Simulation summary

DFT-LDA run on InCrO2 in R-3m, No. 166, (11-20) surface plane, film thickness 7.5 Å finished: density of states within about 0.2 eV of the Fermi level = 0.443 states/eV per atom, spin polarisation near the Fermi level = 49.01 %, largest spin moment on one atom = 2.972 μB
DFT-LDA run on Se in Pm-3m, I substituting for Se, 1 in 32 finished: density of states within about 0.4 eV of the Fermi level = 0.508 states/eV per atom
DFT (PBEsol) run on IrCo7 in R-3m, No. 166, (11-20) surface plane, film thickness 5.1 Å finished: surface energy = 2.8 J/m2
DFT-LDA run on YCuOSe in P4/nmm, No. 129 finished: computed smallest direct gap = 1.131 eV; vs experiment: optical gap 2.58 eV (polycrystal, bulk sample)